At the DFT-r2SCAN level, IrK₃O₃ in P6₃/mmc, No. 194 shows an Ir–O nearest-neighbor distance of 1.85 angstrom and a K–O nearest-neighbor distance of 2.65 angstrom.
At the DFT-r2SCAN level, Fr2ScF5 in P4/mmm shows a Sc–F nearest-neighbor distance of 2.00 angstrom and a Fr–F nearest-neighbor distance of 3.21 angstrom.
At the DFT-r2SCAN level, Ag₃La₄ in I4/mmm, No. 139 shows a first-neighbor distance r(Ag–Ag) of 3.07 angstrom and a La–Ag nearest-neighbor distance of 3.16 angstrom.
At the DFT-r2SCAN level, Pt₆Pd₅Zr in Immm, No. 71 shows a first-neighbor distance r(Pd–Pd) of 2.77 angstrom, a first-neighbor distance r(Pt–Pt) of 2.78 angstrom and a Zr–Pd nearest-neighbor distance of 2.78 angstrom.
According to r2SCAN+rVV10, TlCs₂SbBr₆ in P2₁/c, No. 14 has a Sb–Br nearest-neighbor distance of 2.80 angstrom, a Tl–Br nearest-neighbor distance of 3.15 angstrom and a Cs–Br nearest-neighbor distance of 3.61 angstrom.
At the DFT-r2SCAN level, PtRuTi₂ in P4/mmm, No. 123 shows a Ti–Ru nearest-neighbor distance of 2.68 angstrom and a Ti–Pt nearest-neighbor distance of 2.71 angstrom.
At the DFT-r2SCAN level, TmCr2Si2 in I4/mmm shows a first-neighbor distance r(Si–Si) of 2.36 angstrom, a Cr–Si nearest-neighbor distance of 2.46 angstrom and a Tm–Si nearest-neighbor distance of 3.02 angstrom.
According to r2SCAN+U, SrNiF4 in Cmc21 has a Ni–F nearest-neighbor distance of 1.97 angstrom and a Sr–F nearest-neighbor distance of 2.46 angstrom.
At the DFT-r2SCAN level, NaK₂RbH₄ in Cmcm, No. 63 shows a Na–H nearest-neighbor distance of 2.20 angstrom, a K–H nearest-neighbor distance of 2.69 angstrom and a Rb–H nearest-neighbor distance of 3.09 angstrom.
At the DFT-r2SCAN level, Ta2MnFe in P4/mmm shows a Ta–Mn nearest-neighbor distance of 2.64 angstrom and a Ta–Fe nearest-neighbor distance of 2.65 angstrom.
According to DFT-r2SCAN, GaZnDy in P6₃/mmc, No. 194 has a Zn–Ga nearest-neighbor distance of 2.51 angstrom and a Dy–Zn nearest-neighbor distance of 3.10 angstrom.
At the DFT-r2SCAN level, Y2PdAuGa4 in Amm2 shows a first-neighbor distance r(Ga–Ga) of 2.54 angstrom, a Pd–Ga nearest-neighbor distance of 2.64 angstrom, an Au–Ga nearest-neighbor distance of 2.69 angstrom, an Y–Pd nearest-neighbor distance of 2.95 angstrom and an Y–Au nearest-neighbor distance of 2.98 angstrom.